First-principles data

r²SCAN run on NaCaSb (P-62m) finished: net magnetization = 0.0 Bohr magnetons per atom